First-principles data

Ta3AlC2 [P63/mmc] was studied in MS2, where its density of states within about 0.4 eV of the Fermi level equals 0.186 states/eV per atom.